Simulation summary

Ge solute at the Σ5(310)[001] STGB in fcc Ir, solute on the Ir site 1.8 Å away from the interface plane, boundary area of 0.94 nm² per solute atom / r2SCAN meta-GGA (remark: this method missed its lab check) / solute segregation energy, referenced to a substitutional site in bulk Ir (negative values favour segregation): -0.86 eV